Compound, System, Theory, MBO(H–B) for the additional bond between reactants 1 and 2, Σq_Hirshfeld (atoms of reactant 1) [e]
prereaction complex for the ligand exchange ScH2Br(g) + BH3(g) → ScH3(g) + BH2Br(g), S = 0, ωB97X-D3(BJ), 0.68, 0.19